Computed values

rev-vdW-DF2 run on the reaction HCOOH* → COOH* + H* on Mo(110) precovered with 4.5 N(CH3)2 per nm², 1.12 nm² cell (remark: the layer rearranges into a higher form than its reference, and a lower one may exist) finished: d(C–H) at the transition state for the bond being cleaved = 1.38 angstrom, ν_imag of the transition state (magnitude, slab frozen) = 578 cm^-1, net atomic Bader charges summed over the adsorbate in the transition state = -1.01 e, change in forward activation energy on including zero-point energy = -0.13 eV
rev-vdW-DF2 run on the reaction cod* → cyclo[CCH2CH2CHCHCH2CH2CH]* + H* on Al/Cu-terminated θ-CuAl2(101), cod: 1,5-cyclooctadiene finished: d(C–H) at the transition state for the bond being cleaved = 1.49 angstrom, ν_imag of the transition state (magnitude, slab frozen) = 893 cm^-1, net atomic Bader charges summed over the adsorbate in the transition state = -1.01 e, change in forward activation energy on including zero-point energy = -0.17 eV
rev-vdW-DF2 run on the reaction Ta(CH3)3Cl2* → Ta(CH2)(CH3)2Cl2* + H* on Al-terminated Al3Ta(110) precovered with 3.6 CH3CH(CH2)CH3 per nm², 1.4 nm² cell (remark: the layer rearranges into a higher form than its reference, and a lower one may exist) finished: d(C–H) at the transition state for the bond being cleaved = 1.51 angstrom, ν_imag of the transition state (magnitude, slab frozen) = 1219 cm^-1, net atomic Bader charges summed over the adsorbate in the transition state = -0.92 e, change in forward activation energy on including zero-point energy = -0.17 eV
rev-vdW-DF2 run on reaction Ir(CH2CHCHCH2)(Cp)* → Ir(cyclo[CCHCHCHCH])(CH2CHCHCH2)* + H* on Ir(211) precovered with 7.7 CO per nm², 1.82 nm² cell finished: d(C–H) at the transition state for the bond being cleaved = 1.47 angstrom, ν_imag of the transition state (magnitude, slab frozen) = 1137 cm^-1, net atomic Bader charges summed over the adsorbate in the transition state = 0.28 e, change in forward activation energy on including zero-point energy = -0.23 eV
rev-vdW-DF2 run on dissociation of adsorbed CH3N(CH)CH2 into adsorbed CH3N(CH)CH and H on the Al/Ru-terminated RuAl(110) surface finished: d(C–H) at the transition state for the bond being cleaved = 1.49 angstrom, ν_imag of the transition state (magnitude, slab frozen) = 765 cm^-1, net atomic Bader charges summed over the adsorbate in the transition state = -0.94 e, change in forward activation energy on including zero-point energy = -0.19 eV
rev-vdW-DF2 run on the reaction CH2CHCHC* → CHCHCHC* + H* on Ni/Si-terminated NiSi(010) (axes b < a < c) finished: d(C–H) at the transition state for the bond being cleaved = 1.68 angstrom, ν_imag of the transition state (magnitude, slab frozen) = 807 cm^-1, net atomic Bader charges summed over the adsorbate in the transition state = -2.21 e, change in forward activation energy on including zero-point energy = -0.19 eV
rev-vdW-DF2 run on reaction Co(acac)3* → Co(CH3C(O)CHC(CH2)O)(acac)2* + H* on Si-terminated CoSi2(111) precovered with 2.0 N(CH3)2 per nm², 1.49 nm² cell, acac: acetylacetonate finished: d(C–H) at the transition state for the bond being cleaved = 1.49 angstrom, ν_imag of the transition state (magnitude, slab frozen) = 1263 cm^-1, net atomic Bader charges summed over the adsorbate in the transition state = -1.44 e, change in forward activation energy on including zero-point energy = -0.20 eV
rev-vdW-DF2 run on CH2CHCH* → CH2CCH* + H* on the Al-terminated Ni2Al3(10-11) surface finished: d(C–H) at the transition state for the bond being cleaved = 1.77 angstrom, ν_imag of the transition state (magnitude, slab frozen) = 812 cm^-1, net atomic Bader charges summed over the adsorbate in the transition state = -2.86 e, change in forward activation energy on including zero-point energy = -0.19 eV
rev-vdW-DF2 run on the reaction Co(CH2CHCH2)(CO)3* → Co(CH2CHCH)(CO)3* + H* on Co/Si-terminated CoSi(100) precovered with 3.8 CO per nm², 1.56 nm² cell finished: d(C–H) at the transition state for the bond being cleaved = 1.17 angstrom, ν_imag of the transition state (magnitude, slab frozen) = 402 cm^-1, net atomic Bader charges summed over the adsorbate in the transition state = -1.69 e, change in forward activation energy on including zero-point energy = -0.11 eV
rev-vdW-DF2 run on reaction Ru(Me-amd)2(CO)2* → Ru(CH3NC(CH3)NCH2)(Me-amd)(CO)2* + H* on Ru(0001) precovered with 23.9 B per nm², 1.59 nm² cell, Me-amd: N,N'-dimethylacetamidinate (remark: the saddle has no imaginary mode on a rigid slab; the surface itself rearranges; the search may have missed a lower arrangement of the layer) finished: d(C–H) at the transition state for the bond being cleaved = 1.98 angstrom, net atomic Bader charges summed over the adsorbate in the transition state = -1.52 e, change in forward activation energy on including zero-point energy = -0.10 eV
rev-vdW-DF2 run on step in which adsorbed CHCHO and adsorbed O react to give adsorbed CHCO and adsorbed OH on Rh(100) finished: d(C–H) at the transition state for the bond being cleaved = 1.47 angstrom, H-O bond length in the transition state (forming bond) = 1.25 angstrom, ν_imag of the transition state (magnitude, slab frozen) = 1637 cm^-1, net atomic Bader charges summed over the adsorbate in the transition state = -1.16 e, change in forward activation energy on including zero-point energy = -0.16 eV
rev-vdW-DF2 run on reaction CH* → C* + H* on Si-terminated tetragonal WSi2(112) precovered with 4.8 F per nm², 1.24 nm² cell (remark: the surface itself rearranges) finished: d(C–H) at the transition state for the bond being cleaved = 1.85 angstrom, ν_imag of the transition state (magnitude, slab frozen) = 682 cm^-1, net atomic Bader charges summed over the adsorbate in the transition state = -2.04 e, change in forward activation energy on including zero-point energy = -0.15 eV